We ran r2SCAN on BaCO3 [R3m] and found that its ΔE_f is -2.4 eV per atom. When BaCO3 (witherite, Pnma) is measured, the formation enthalpy is -1219 kJ/mol, or -2.527 eV/atom (298 K).
We ran r2SCAN on EuSnF7 [P21] and found that its ΔE_f is -3.3 eV per atom.